At the DFT (PBEsol) level, SrCoNi2 (11-20) (space group #166) (6.0 Å film) shows a work function of 3.62 eV.

According to r2SCAN meta-GGA, neutral Cr on the Y site in Y2CrMnO6 (space group #14) (40-atom cell) (remark: not the ground state) has a mean outward shift of the defect site's first shell of neighbours of -0.085 Å and a largest shift of a host atom of 0.367 Å.

At the vdW-DF level, Nb3V3Pt2 (10-10) (space group #155) (4.0 Å film) shows a calculated band gap of 0.00 eV.

At the r2SCAN meta-GGA level, a substitutional Lu impurity at the Nb site in L10 NbIr (1 in 16) (remark: doubtful) shows a substitution energy of 0.10 eV.

According to TM, a neutral Pd vacancy defect (next to 8 Pd and 4 Sr) in SrTiPd6 (space group #123) (32-atom cell) has a density of states within about 0.4 eV of the Fermi level of 0.611 states/eV per atom.

At the HSE12s level, La3FeC3 (space group Cmcm) shows a calculated band gap of 0.00 eV.

At the PET-MAD-S 1.6 (machine-learned potential) level, Pt2GeSi2 (space group #11) shows a volume of 17.0 Å³/atom.

At the DFT (PBEsol) level, K2NiCl4 (001) (space group #139) (15.0 Å film) (remark: doubtful) shows a surface energy of 0.09 J/m2.

According to vdW-DF3-opt2, a freestanding sheet of ZrSSe (space group #10) (4 layers) has an ionization energy of 6.04 eV.

At the OFR2 level, a substitutional Sn impurity at the As site (next to 2 Hf and 4 La) in La4HfAs5 (space group #79) (1 in 15) (remark: doubtful: it includes the strain energy of another functional's geometry) shows a substitution energy of 1.97 eV.

At the r2SCAN meta-GGA level, a substitutional N impurity at the O site in SrCu7O12 (space group #204) (1 in 24) shows a substitution energy of 3.73 eV.

According to DFT-LDA, a (110) film of MgZrPd2 (about 9 Å thick, with Ga for the outermost Mg) has a calculated band gap of 0.00 eV.

According to SOGGA, a substitutional Ge impurity at the Ga site (4-fold site) in Sr2Pt4Ga3Si (space group #21) (1 in 9) has a density of states within about 0.4 eV of the Fermi level of 0.441 states/eV per atom.

According to r2SCAN+rVV10, Sr3PbTe4 (110) (space group #123) (13.1 Å film) has a calculated smallest direct gap of 2.007 eV.

At the rev-vdW-DF2 level, Zr2TiVTe8 (space group #12) shows a density of states within about 0.4 eV of the Fermi level of 0.524 states/eV per atom, a spin polarisation near the Fermi level of 31.25 % and a largest spin moment on one atom of 1.400 μB.

At the DFT (PBEsol) level, CrRh5 (space group #65) shows a bulk modulus of 282 GPa.

According to HSE06 hybrid DFT, Pd2CuIn (11-20) (space group #156) (5.8 Å film) (remark: doubtful: it includes the strain energy of another functional's geometry) has a surface energy of 0.87 J/m2.

At the HSE06 hybrid DFT level, a substitutional Au impurity at the Al site in γ′-Ni3Al (space group #221) (1 in 8) (remark: doubtful) shows a substitution energy of 2.81 eV.

At the r2SCAN+rVV10 level, NbCr2Se6 (space group #12) shows an energy of formation of -0.78 eV/atom.

According to PET-OMAD-S (machine-learned potential), a neutral Ru vacancy (site 2 of 4) in Ti2Ru4PtAl3 (space group R3m) (30-atom cell, from the pure elements) has a defect formation energy of 2.54 eV.

According to r2SCAN+SOC, Cu7GaSi2 (100) (space group #139) (5.9 Å film) (remark: doubtful: it includes the strain energy of another functional's geometry) has a surface energy of 1.26 J/m2.

At the r2SCAN+D3(BJ) level, a freestanding sheet of WMo2SSe5 (space group #8) (2 layers) (remark: doubtful) shows an ionization energy of 5.50 eV.

According to r2SCAN+D3(BJ), a freestanding sheet of TaSn2S6 (space group #12) (1 layer) has a calculated band gap of 0.00 eV.

At the DFT (PBEsol) level, Al5Ga3P4As4 (space group Cm) shows an energy of formation of -0.23 eV/atom.

At the r2SCAN meta-GGA level, Fe2TlS2 (100) (space group #139) (3.6 Å film) shows a surface energy of 0.90 J/m2.

At the HISS level, CaBi2S4 (space group #166) shows a calculated smallest direct gap of 2.254 eV and a hole mass (harmonic mean over directions) of 1.501 m_e.

At the r2SCAN+SOC level, SrHN (110) (space group #107) (15.9 Å film) shows an electron affinity of 0.98 eV.

At the HSE06 hybrid DFT level, Fe2SN3 (space group Pm) (remark: doubtful: it relaxed to a cell whose proportions differ from the given one's by over 8%) shows a volume of 9.2 Å³/atom.

At the HSE06 hybrid DFT level, W3TaMo2Al2 (space group Pmm2) shows a volume of 15.5 Å³/atom.

According to DFT (PBEsol), a substitutional Hf impurity at the La site (site 2 of 2) in La2W2O9 (space group #2) (1 in 4) has a calculated widest gap near the Fermi level of 2.919 eV and a calculated gap between filled and empty levels of 0.143 eV.

At the DFT-LDA level, neutral vanadium on the Si site in VSi2 (space group #139) (27-atom cell, V-rich) (remark: doubtful: it includes the strain energy of another functional's geometry) shows a defect formation energy of 0.40 eV.

According to DFT-LDA, the (001) surface of Mg3PdIn (space group C2/m) (8.7 Å film) (remark: doubtful: it includes the strain energy of another functional's geometry) has a surface energy of 0.90 J/m2.